Computed values

formula  space group  theory  volume per atom [Å³/atom]
CrMoO$_{6}$  P4/mmm  DFT-PBE  12.9